* reaction NH* → H* + N* on Al/Cu-terminated η2-CuAl(001) (axes b < c < a): rev-vdW-DF2 N-H separation at the saddle point for the dissociating bond 1.69 Å, magnitude of the imaginary vibrational wavenumber at the saddle point, slab kept rigid 1101 1/cm, Bader charge on the adsorbate in the transition state (net) -2.05 e, zero-point vibrational energy correction to the forward reaction barrier -0.17 eV
* rutile (titanium(IV) oxide), point defect Re<sub>Ti</sub>, total magnetic moment 3 μB for q = 0 and 4 μB for q = -1: DD-r²SCAN (remark: the spin is unsure; depends on the cell's size; the host also self-traps holes; such values missed their lab check) PL FWHM (0 K, hole capture, initial charge -1) 0.51 eV
* amorphous In-Zn oxide (In:Zn = 1:5), O atom (neighbours Zn at 1.88 Å (which has 4 O), Zn at 1.94 Å (4 O), Zn at 2.02 Å (4 O), In at 2.15 Å (6 O)), defect-free, quenched sample 4, 1 eV broadening, energy scale calibrated to ZnO's measured peak: r²SCAN with a full core hole (remark: not checked against measurements; a learned potential made the glass) O K-edge XANES peak height (absolute cross section, peak 1 of 2) 0.91 Mb, O K-edge absorption cross section at the 2nd of 2 peaks 1.21 Mb
* elementary reaction NH<sub>2</sub>* → NH* + H* on Si-terminated WSi<sub>2</sub>(112) (tetragonal phase) at a preadsorbed Si coverage of 14.5 nm⁻², A = 1.24 nm²: optB88-vdW//rev-vdW-DF2 (remark: not checked against measurements; the surface itself rearranges; an adsorbed state may be short-lived; the search may have missed a lower arrangement of the layer) reaction energy E<sub>rxn</sub>, non-interacting separate adsorbates -0.86 eV
* hydroxylated (101) face of α-cristobalite SiO<sub>2</sub> with 4.9 OH nm⁻² present as single silanols, band of the torsion of OH bonded to B (one mode per cell) at the reacting site before the step B-O-H* + HfCl4 → B-O-HfCl3* + HCl (earlier: BCl3 binds at O-H and loses Cl as HCl, then H2O replaces the grafted group's Cl with OH, releasing HCl (twice)), simulation cell of 1.6 nm²: r²SCAN+rVV10 (remark: not checked against measurements) IR intensity per cell with the field normal to the surface 66 km/mol
* fluorosilicate glass (SiOF) with 7 atomic percent fluorine (model composition Si<sub>36</sub>F<sub>8</sub>O<sub>68</sub>), reaction Si-O + HBr → Si-Br + H-O of one molecule with one Si-O bond, scission of one 1.63 Å bond chosen for its low-energy product, with 4 O around the attacked silicon and 2 Si subtending 128° at the leaving oxygen: PBE0-D3(BJ) on r²SCAN+rVV10 geometries (remark: barely checked against measurements; the glass is a bond-switching model; probably about 0.2 eV too low, to judge by coupled cluster on molecules; the highest of 2 saddles) transition-state energy relative to the gas-phase molecule and pristine glass 2.40 eV, activation energy relative to the molecule's lowest-energy state next to the bond 2.22 eV
* Ru on an Al site at the Σ7 (321)[-111] symmetric tilt grain boundary of CsCl-structured NiAl, areal solute density 1/0.92 nm⁻²: RPBE (remark: not checked against measurements) min E<sub>seg</sub> vs. substitutional solute in bulk NiAl (E<sub>seg</sub> < 0: segregation favored) -0.48 eV
* clean Co(0001), surface Co atom (bonded to 9 Co, and to Cl and Ta of the adsorbate; 0.1 Å above the adsorbate-free surface's top heavy atom) beside the adsorbed product of the step TaCl5 → TaCl4* + Cl*, surface coverage 1.19 nm⁻²: PBEsol ΔSCF on r²SCAN+rVV10 geometries (remark: its lab check passed, but had no case like this; the product may have lower forms; about the mean of a spin-split line) ΔE<sub>B</sub>(Co 2p3/2) relative to the substrate line -0.18 eV
* 4H-SiC (space group P63mc), Be on Si's site next to P on C's site, 4H polytype, charge 0, spin 1/2, on the hexagonal site of Si and the quasi-cubic site of C, about C1 symmetry, nucleus: Si with 4 C at 1.86 to 1.90 Å, 4.56 Å from the atom with the most spin: HSE06 (remark: the isotropic part lacks core polarization) isotropic hyperfine constant a(²⁹Si) -9.61 MHz, ²⁹Si anisotropic HFCC A<sub>aniso</sub> (A∥ = A<sub>iso</sub> + 2A_aniso) -2.89 MHz
* Sr/Sn co-substituted wurtzite GaN with cation-site fractions of 12.5% Sr and 12.5% Sn, zero stress, one Ga<sub>36</sub>Sr<sub>6</sub>Sn<sub>6</sub>N<sub>48</sub> SQS supercell, best unconstrained minimum-energy path found for switching 48 f.u.: HSE06 on r²SCAN+rVV10 geometries calculated bandgap energy (at the transition state) 1.40 eV
* AlN(10-10) surface with each top-layer Al capped by one NH<sub>2</sub> and each top-layer N by one H, band of the Al-N stretch of NH bonded to Al and Hf (mixed with the bend of NH bonded to Al and Hf; twist of NH2 bonded to Al and Hf; one mode per cell) at the reacting site before the step N-H* + N-Hf(NH2)3* → (N)2Hf(NH2)2* + NH3 (earlier: HfCl4 binds at N-H and loses Cl as HCl, then NH3 replaces the grafted group's Cl with NH2, releasing HCl (three times)), simulation cell of 0.9 nm²: PBEsol (remark: another conformer than in r2SCAN+rVV10) average length of the bonds undergoing the stretching vibration 1.825 Å
* diamond (carbon), point defect Sb<sub>C</sub>, charge 0, spin 1/2, about C3v symmetry, nucleus: C with 4 C at 1.54 Å, 4.65 Å from the atom with the most spin, mean of 3 alike: HSE06 (remark: the cell is far too small for this state) ¹³C hyperfine tensor eigenvalue with the smallest absolute value 35.5 MHz, A(¹³C) principal value (second largest in magnitude) 35.6 MHz, ¹³C hyperfine tensor eigenvalue with the largest absolute value 36.1 MHz, core spin-polarisation contribution to the ¹³C Fermi contact term 1.01 MHz